wurtzite cadmium sulfide (+1% uniaxial strain along [11-20]) was studied in DFT (PBEsol), where its lowest optical phonon at the zone centre (negative if imaginary) equals 41.71 cm⁻¹.
Within DFT (r2SCAN), gallium phosphate (GaPO4) [I-4, #82] is found to have a shear modulus (Hill average) of 19.87 GPa, a Young's modulus (Hill average) of 47.55 GPa, an elastic constant C11 of 59.46 GPa, an elastic constant C12 of -9.97 GPa and an elastic constant C13 of 22.74 GPa.